DFT results

r²SCAN+rVV10 run on CsNdHgTe3 [Cmcm], (130) surface finished: surface energy = 0.35 J/m2
r2SCAN run on MgYbLi2S3 [Pnma], (101) surface plane finished: surface energy = 0.89 J/m2
r²SCAN+rVV10 run on Th2NdSb3Te [Cc], (130) surface plane finished: surface energy = 1.06 J/m2
r2SCAN run on CaLa2Fe3C6 [Amm2], (102) surface finished: surface energy = 1.31 J/m2
r2SCAN run on V5O6 [C2/m], (131) surface plane finished: surface energy = 1.37 J/m2
r²SCAN+U run on CdFe2SnO6 [Pbcm], (100) surface finished: surface energy = 1.13 J/m2
r²SCAN+rVV10 run on SnFe2CuC2O4F12 [C2/c], (001) surface plane (remark: may be polar) finished: surface energy = 0.58 J/m2
r²SCAN+rVV10 run on MgPo [F-43m], (100) surface finished: surface energy = 0.47 J/m2